formula & symmetry & system & functional & remark & result & expt. \\
\hline
KI & Fm-3m & at 3 GPa & r²SCAN & - & harmonic average of the effective mass of holes over crystal directions 0.874 m_0; melting temperature T$_m$ 1293 K & KI (rock-salt, Fm-3m) at ambient pressure: melting point 682 °C \\
BaAl2TiO6 & Imm2 & - & GGA-PBE & - & harmonic average of the effective mass of holes over crystal directions 1.210 m_0 & - \\
TiSiC$_2$ & Cm & -1.6% (001) biaxial strain & r²SCAN & - & harmonic average of the effective mass of holes over crystal directions 0.860 m_0 & - \\
Hf2ZrTiO8 & P-42m & +2.4% biaxial strain in the (001) plane, other dimensions held & PW91 & doubtful & harmonic average of the effective mass of holes over crystal directions 2.507 m_0 & - \\
Pb$_2$TiSnO$_6$ (lead titanium tin oxide) & Pmm2 & under 2 GPa pressure & GGA-PBEsol & - & harmonic average of the effective mass of holes over crystal directions 0.548 m_0 & - \\
LuScAl2O6 & Fm-3m & - & GGA-PBE & - & harmonic average of the effective mass of holes over crystal directions 0.678 m_0 & - \\
Li2W2O7 & P-1 & -2% biaxial strain in the (001) plane & GGA-PBEsol & doubtful & harmonic average of the effective mass of holes over crystal directions 4.212 m_0 & - \\
InGaO$_3$ (indium gallium oxide) & R3c & uniaxial ε_[0001] = +4.5%, ε$_⊥$ = 0 & r²SCAN & doubtful & harmonic average of the effective mass of holes over crystal directions 1.487 m_0 & - \\
Sr$_3$Zr$_2$SnO$_9$ (strontium zirconium tin oxide) & P4/mmm & under 4 GPa pressure & GGA-PBE & - & harmonic average of the effective mass of holes over crystal directions 1.337 m_0 & - \\
Y$_3$Sn$_6$N$_{11}$ (yttrium tin nitride) & P4bm & - & r²SCAN & - & harmonic average of the effective mass of holes over crystal directions 1.391 m_0 & - \\
theta-Al$_2$O$_3$ & C2/m & - & mBJ & - & harmonic average of the effective mass of holes over crystal directions 4.029 m_0 & - \\
InBPSb & R3m & under 3 GPa pressure & optB88-vdW & - & harmonic average of the effective mass of holes over crystal directions 0.150 m_0; modulus of rigidity (Hill average) 44.30 GPa; Young's modulus (Voigt–Reuss–Hill average) 112.4 GPa; C$_{11}$ 144.1 GPa; C$_{12}$ 45.52 GPa & - \\